First-principles data

According to DFT (PBEsol), MgZrSiO5 [Cc] (remark: without LO-TO splitting) has a highest Γ-point phonon frequency of 963 cm-1.
According to RPA@r2SCAN, Rh2Ni2Mg3In [Fmmm] has an enthalpy of formation of -0.38 eV/atom.